MgCd3ZnTe5 (space group R3m, no. 160) by PBEsol+D3(BJ) → average electron effective mass 0.09 mₑ
ScGa2AlN4 (space group P3m1, no. 156), hafnium replacing scandium (Hf_Sc), 1 out of 4 by DFT (PBE) → a 3.271 angstrom, c 10.59 angstrom, ⟨d⟩ from the doped site to its 4 NNs 2.049 angstrom, ΔV/V (per-atom volumes) 0.610 %
Nb2W3 (space group C2/m, no. 12) by SevenNet-0 (machine-learned potential) → incompressibility 238 GPa
2H-SiC (space group P63mc), (10-10) surface, 5.4 Å film, hydrogen-capped by HSE06@PBE → conduction band minimum below the vacuum level 1.2 eV